{"compound": "AlSi3N5", "space_group": "Pm", "method": "DFT-r2SCAN", "cell volume per atom [Å³ per atom]": 10}
{"compound": "CoGe7", "space_group": "R-3m", "method": "DFT-r2SCAN", "formation energy [eV per atom]": 0.0}
{"compound": "Ti3O", "space_group": "P63/mmc", "method": "DFT-r2SCAN", "formation energy [eV per atom]": -1.4}
{"compound": "FeNiSbAs", "space_group": "Pmn2_1", "method": "DFT-r2SCAN", "formation energy [eV per atom]": -0.1}
{"compound": "AlPO4 (aluminum phosphate)", "space_group": "F222", "method": "DFT-r2SCAN", "magnetization M [μB/atom]": 0.0}
{"compound": "BeFeN2", "space_group": "I-42d", "method": "DFT-r2SCAN", "formation energy [eV per atom]": -0.4}
{"compound": "L21 Ru2MnSn", "method": "DFT-r2SCAN", "shear modulus μ [GPa]": 109, "elastic modulus [GPa]": 277}
{"compound": "SrHfPtAu2", "space_group": "Pmma", "method": "DFT-r2SCAN", "magnetization M [μB/atom]": 0.0}
{"compound": "Y4GaN5", "space_group": "Cmc2_1", "method": "DFT-r2SCAN", "theoretical density [g/cm3]": 5.80, "energy above the convex hull of competing phases [meV per atom]": 79, "cohesive energy [eV per atom]": 5.95}
{"compound": "VTe2", "space_group": "P-3m1", "method": "r2SCAN with spin-orbit coupling, self-consistent", "magnetic anisotropy constant K (r²SCAN, self-consistent) [MJ/m³]": 0.37, "self-consistent r2SCAN magnetic anisotropy energy per magnetic atom [meV]": 0.179}
{"compound": "Ga2Ge3N4", "space_group": "P2_1", "method": "DFT-r2SCAN", "magnetization M [μB/atom]": 0.0}
{"compound": "V5Ru2Pt3", "space_group": "P21/m", "method": "DFT-r2SCAN", "maximum magnetic moment on an individual atom [μ_B]": 1.24, "volume magnetization μ_0M [T]": 0.00, "magnitude of the spin polarisation P at the Fermi energy [%]": 0.00}
{"compound": "Nb4B3C2", "space_group": "Cmcm", "method": "DFT-r2SCAN", "formation energy [eV per atom]": -0.8}
{"compound": "InCr2BS6", "space_group": "Pna2_1", "method": "r2SCAN+rVV10", "maximum magnetic moment on an individual atom [μ_B]": 2.61, "volume magnetization μ_0M [T]": 0.00, "energy by which FM order is favored over the best competing order [meV per magnetic atom]": -19}
{"compound": "GeSb4Te4", "space_group": "P-3m1", "method": "r2SCAN+D4", "theoretical density [g/cm3]": 6.21, "energy above the convex hull of competing phases [meV per atom]": 29, "density of states at the Fermi level [per eV per atom]": 0.02, "measured": "GeSb4Te4 (trigonal): density = 6.507 g/cm³ (calculated from X-ray cell)"}
{"compound": "rutile-type cobalt(II) fluoride", "method": "r2SCAN+U", "shear modulus μ [GPa]": 32, "elastic modulus [GPa]": 89, "measured": "shear modulus = 39.22 GPa (rutile, 298 K, Hill average from single-crystal elastic constants, resonance)"}
{"compound": "Y2Mn3P4", "space_group": "Cmce", "method": "r2SCAN+rVV10", "formation energy [eV per atom]": -1.0}
{"compound": "MnRu2O6", "space_group": "P-31m", "method": "r2SCAN+U", "energy lowering from the trial's own spin structure to the most stable one found, whether collinear or non-collinear [meV per magnetic atom]": 0.0, "energy lowering due to spin noncollinearity with the structure frozen [meV per magnetic atom]": 0.0, "E(lowest collinear) − E(noncollinear) [meV per magnetic atom]": 0.0, "energy gain of noncoplanar order over the lowest coplanar or collinear state [meV per magnetic atom]": 0.0, "net magnetization μ₀M with unconstrained spin directions [T]": 0.12, "resultant moment per magnetic site with spin orientations relaxed [μ_B]": 0.33}
{"compound": "BaSr3Pt3Au2", "space_group": "Cmcm", "method": "DFT-r2SCAN", "formation energy [eV per atom]": -0.8}
{"compound": "TiGe5", "space_group": "Cmcm", "method": "DFT-r2SCAN", "theoretical electronic band gap [eV]": 0.0}
{"compound": "Sr2HfZn", "space_group": "Pmma", "method": "DFT-r2SCAN", "maximum magnetic moment on an individual atom [μ_B]": 0.06, "volume magnetization μ_0M [T]": 0.00, "magnitude of the spin polarisation P at the Fermi energy [%]": 0.00}
{"compound": "Zr2Nb4Mn7", "space_group": "R-3m", "system": "(10-14) surface plane, without spin polarization", "method": "DFT-PBEsol", "surface energy γ [J m⁻²]": 3.0}
{"compound": "Fe4Mo3O15", "space_group": "R3", "method": "r2SCAN+U", "remark": "the magnetic order is undecided", "magnetization M [μB/atom]": 0.0}
{"compound": "Ca2SnS4", "space_group": "Cm", "method": "r2SCAN+rVV10", "shear modulus μ [GPa]": 15, "elastic modulus [GPa]": 40}
{"compound": "Ag2IrGa", "space_group": "P2_1/m", "method": "DFT-r2SCAN", "theoretical density [g/cm3]": 12.46, "energy above the convex hull of competing phases [meV per atom]": 20, "cohesive energy [eV per atom]": 4.13, "density of states at the Fermi level [per eV per atom]": 0.23}
{"compound": "MnCoIrSi", "space_group": "F-43m", "system": "(110) surface plane", "method": "DFT-r2SCAN", "work function Φ [eV]": 4.7}
{"compound": "K2AuBi", "space_group": "Cmcm", "method": "r2SCAN+rVV10", "theoretical electronic band gap [eV]": 1.2}
{"compound": "Ba2MgMoO6", "space_group": "Fm-3m", "method": "AFQMC on cohesion (with the RPA's size correction)", "atomisation energy per atom calculated with AFQMC [eV per atom]": 5.72, "fraction of the cohesive energy due to electron correlation [%]": 46}
{"compound": "NiFe2O4", "space_group": "Pmma", "method": "r2SCAN+U", "theoretical density [g/cm3]": 5.30, "energy above the convex hull of competing phases [meV per atom]": 23, "measured": "NiFe2O4 (Fd-3m): density = 5.39 g/cm³ (ceramic, X-ray density, X-ray diffraction)"}
{"compound": "Zn2Sb2S5", "space_group": "Pm", "method": "r2SCAN+rVV10", "theoretical density [g/cm3]": 4.26, "energy above the convex hull of competing phases [meV per atom]": 33, "cohesive energy [eV per atom]": 3.28}
{"compound": "Fe2Se3 (iron(III) selenide)", "space_group": "Pmmn", "method": "a test of r2SCAN's magnetic order (no splitting calculated)", "mean AM spin splitting at the HSE06 level [eV]": 0.000}
{"compound": "SrW2Ni", "space_group": "P-3", "method": "the learned potential PET-OMat, at its own relaxed structure and not DFT's", "volume after relaxation with a machine learning potential [Å³ per atom]": 25.42, "MLIP formation energy (MLIP-relaxed structures) [eV per atom]": 0.056, "ML-potential decomposition energy (negative if stable, all structures relaxed with the same potential) [meV per atom]": 103}